Computed values

We ran HSE06 on an O2 molecule at an interstitial site in amorphous InGaZnO with an In:Ga:Zn ratio of 5:1:3 (remark: a learned potential made the glass; not checked against measurements, and a related check on crystals missed) and found that its (0/-1) transition level SD over void-adjacent sites is 0.33 eV and its (-1/-2) transition level SD over void-adjacent sites is 0.30 eV.
We ran HSE06 (relaxed in HSE06) on an O2 molecule at an interstitial site in amorphous InGaZnO with an In:Ga:Zn ratio of 2:1:1 (remark: a learned potential made the glass; not checked against measurements, and a related check on crystals missed) and found that its (0/-2) transition level SD over void-adjacent sites is 0.29 eV, its (0/-1) transition level SD over void-adjacent sites is 0.34 eV and its (-1/-2) transition level SD over void-adjacent sites is 0.38 eV.
We ran r2SCAN on a molecule of O2 occupying an interstice in an amorphous oxide of In and Zn in the atomic ratio 2:1 (remark: a learned potential made the glass; not checked against measurements, and a related check on crystals missed) and found that its (0/-2) transition level SD over void-adjacent sites is 0.20 eV, its (0/-1) transition level SD over void-adjacent sites is 0.27 eV and its (-1/-2) transition level SD over void-adjacent sites is 0.32 eV.
When an O2 molecule at an interstitial site in amorphous InGaZnO with an In:Ga:Zn ratio of 3:1:2 is calculated with HSE06 (relaxed in HSE06) (remark: a learned potential made the glass; not checked against measurements, and a related check on crystals missed), the (0/-2) transition level SD over void-adjacent sites is 0.35 eV, the (0/-1) transition level SD over void-adjacent sites is 0.50 eV and the (-1/-2) transition level SD over void-adjacent sites is 0.40 eV.